[r2SCAN+rVV10] NaCl-type lutetium monobismuthide: formation energy = -0.93 eV/atom
[DFT (r2SCAN)] ZnAl2GeN4 (space group I-42m, No. 121): formation energy = -0.97 eV/atom